1. BeCd₃O₄ (beryllium cadmium oxide) [P3m1, #156]: PBE (remark: doubtful: the gap is so narrow that the bands may be inverted) electron band mass 0.08 m_e
2. ordered AlP₀.₇₅As₀.₂₅ [Amm2, #38]: PBEsol electron band mass 0.30 m_e
3. BAlN₂ [P6̄m2, #187]: rSCAN electron band mass 0.50 m_e
4. ordered Cs₀.₅Rb₀.₅F [P4/mmm, #123]: PBE+D3(BJ) electron band mass 0.43 m_e
5. Cd₃BeSe₃Te [P3m1, #156]: PBE electron band mass 0.10 m_e
6. In2GaP3 [I-4m2], -3% biaxial strain in the (110) plane, other dimensions held: WC electron band mass 0.11 m_e
7. PbBr₂ (lead bromide) [P4₂/mnm, #136], -0.5% biaxial strain in the (001) plane: PBE (remark: doubtful) electron band mass 0.48 m_e
8. BaCaTi₂O₆ (barium calcium titanium oxide) [P4mm, #99]: PBEsol+U electron band mass 0.75 m_e